Computed values

Calculations on InSb [Cmcm] (-1% biaxial strain in the (100) plane) with PET-OMat-S (machine-learned potential) yield an E(ε) − E(0) of 1.711 meV atom⁻¹ and a half-trace of the in-plane stress tensor (compression negative) of -0.985 GPa.

Calculations on ordered HgS₀.₆Se₀.₄ [Cm, #8] (under uniaxial strain of +1.6% in the [010] direction) with DFT-PBEsol yield an E(ε) − E(0) of 0.872 meV atom⁻¹ and a uniaxial stress (tension positive) of 0.680 GPa.

With GFN1-xTB (tight binding), we obtain for CSi₃Sn₄ [Amm2, #38] ((001) plane strained biaxially by +1%) an E(ε) − E(0) of 0.967 meV atom⁻¹ and a half-trace of the in-plane stress tensor (compression negative) of 0.684 GPa.

With WC, we obtain for AgCrLiO₄ [I4̄, #82] (ε = +3.6% along [001], all other strain components zero) an E(ε) − E(0) of 2.978 meV atom⁻¹ and a uniaxial stress (tension positive) of 2.154 GPa.